- Y substituting for Ta in amorphous Ta75Si25, averaged over sites: DFT (r2SCAN) (remark: not checked against measurements; a learned potential made the glass; only 1 site gave a value; sites were chosen for an easy hop of the host's atom) impurity–vacancy binding energy with a neighboring V_Ta (positive values mean attraction) 1.03 eV, ΔE‡ for the hop into a neighboring Ta vacancy 0.37 eV, excess activation energy of vacancy-mediated hopping over Ta's own (hop barrier difference less vacancy binding) -1.49 eV
- Ga substituting for Ta in amorphous TaB2, averaged over sites: RPBE on r²SCAN geometries (remark: not checked against measurements; a learned potential made the glass; only 2 sites gave a value; sites were chosen for an easy hop of the host's atom) impurity–vacancy binding energy with a neighboring V_Ta (positive values mean attraction) 0.33 eV
- Ga on Ta's site in amorphous Ta39Al14N47, mean over sites: PBEsol on r²SCAN geometries (remark: not checked against measurements; a learned potential made the glass; some hops don't start from their lowest state; sites were chosen for an easy hop of the host's atom) impurity–vacancy binding energy with a neighboring V_Ta (positive values mean attraction) -0.02 eV, ΔE‡ for the hop into a neighboring Ta vacancy 0.15 eV, excess activation energy of vacancy-mediated hopping over Ta's own (hop barrier difference less vacancy binding) -1.58 eV
- Hf substituting for Ta in amorphous Cu50Ta50, averaged over sites: RPBE on r²SCAN geometries (remark: not checked against measurements; a learned potential made the glass; only 1 site gave a value; sites were chosen for an easy hop of the host's atom) impurity–vacancy binding energy with a neighboring V_Ta (positive values mean attraction) 0.70 eV, ΔE‡ for the hop into a neighboring Ta vacancy 0.16 eV